Computed values

Formula; Space group; Functional; Result
Ru₃CoAs₈; P2/m, #10; r2SCAN meta-GGA; "interband ε2 (0.5 eV) 6.0; interband ε2 (0.75 eV) 4.7; interband ε2 (1 eV) 4.4; interband ε2 (1.25 eV) 6.0; interband ε2 (1.5 eV) 9.1; interband ε2 (2 eV) 11"
Al₂PtBa; Cmcm, #63; r2SCAN meta-GGA; "nearest neighbours (Pt–Al) 2.55 Å; nearest neighbours (Ba–Pt) 3.28 Å"